DFT results

Calculations on an O atom (bonded to 1 In, 1 Ga and 1 Zn at 1.85 to 2.07 Å) in low-density amorphous structure of InGaZnO4 at 5.24 grams per cubic centimetre (pristine structure from quench run 2) with HSE06 on r2SCAN geometries (remark: such values missed their lab check; a learned potential made the glass) yield a quadrupole coupling C_Q of ¹⁷O of 4.61 MHz.